Calculated properties

According to r2SCAN, a Ga atom (bonded to 4 O; 3.15 Å from the defect) at an O vacancy holding one H (charge -1; as H on metal; the missing O was bonded to 1 In and 2 Zn; nearest metals Zn at 1.9 Å, In at 2.4 Å, Zn at 2.8 Å, Ga at 3.2 Å and Ga at 3.4 Å) in low-density a-InGaZnO4 (ρ = 5.24 g/cm³) (remark: such values missed their lab check; a learned potential made the glass; metals trap two of the electrons, and in HSE06 such forms are almost never as stable as charge +1; the sign means little, as η is near 1) has a quadrupole coupling C_Q of ⁷¹Ga of -12.7 MHz and a field-gradient asymmetry η of 0.94.